Simulation summary

Compound  Symmetry  Case  Functional  Remark  Result
L12 TiCo$_3$  -  +2.4% biaxial strain in (110), no Poisson relaxation  r²SCAN  doubtful  lowest zone-center optical phonon frequency (negative if imaginary) 157.8 cm-1
Mg$_2$Cd$_3$SeTe$_4$  R3m  -  PBEsol  -  lowest zone-center optical phonon frequency (negative if imaginary) 21.02 cm-1
germanium monoxide (GeO)  Imm2  -  r2SCAN+rVV10  -  lowest zone-center optical phonon frequency (negative if imaginary) 130.5 cm-1
L12 VRh$_3$  -  +2.4% axial strain in the [001] direction  PBEsol  -  lowest zone-center optical phonon frequency (negative if imaginary) 107.3 cm-1
CdHgZn$_5$S$_7$  R3m  -  PBEsol  -  lowest zone-center optical phonon frequency (negative if imaginary) 23.04 cm-1
Li$_2$GeSSe$_2$  Cmc2$_1$  -  PET-OMAD-S (machine-learned potential)  -  lowest zone-center optical phonon frequency (negative if imaginary) 46.19 cm-1
CdHgZn$_6$Se$_8$  P3m1  -  Stillinger-Weber (force field)  -  lowest zone-center optical phonon frequency (negative if imaginary) 23.27 cm-1
hafnium trisulfide (HfS$_3$)  P2$_1$/m  +3% axial strain in the [100] direction  HSE06+D3  -  lowest zone-center optical phonon frequency (negative if imaginary) 63.16 cm-1
B$_5$PAsSb$_3$  R3m  +1.5% biaxial strain in (10-10), no Poisson relaxation  PBEsol  -  lowest zone-center optical phonon frequency (negative if imaginary) 68.97 cm-1
WNi  Cmcm  -  HSE06  -  lowest zone-center optical phonon frequency (negative if imaginary) 72.72 cm-1
Na$_2$H$_2$ClF$_3$  Pm  +4.5% biaxial strain in (001), no Poisson relaxation  HSE06  -  lowest zone-center optical phonon frequency (negative if imaginary) 53.53 cm-1
lithium peroxide (LiO)  P4$_2$/mnm  -  PBEsol  -  lowest zone-center optical phonon frequency (negative if imaginary) 97.43 cm-1
SbTeO  I4/mmm  -  r²SCAN  doubtful: two programs disagree under PBEsol  lowest zone-center optical phonon frequency (negative if imaginary) -145.8 cm-1
CsAgO$_2$  C2/c  same cell size and shape as RbAgO$_2$  r2SCAN+D3(BJ)  -  lowest zone-center optical phonon frequency (negative if imaginary) 49.07 cm-1; ⟨ε$_∞$⟩ 4.090; isotropically averaged refractive index n(λ → ∞) 2.022
Y$_6$C$_3$Se$_2$S  C2/m  -  HSE06  -  lowest zone-center optical phonon frequency (negative if imaginary) 122.5 cm-1
Ga$_4$As$_3$Bi  Amm2  -  r²SCAN  -  lowest zone-center optical phonon frequency (negative if imaginary) 36.10 cm-1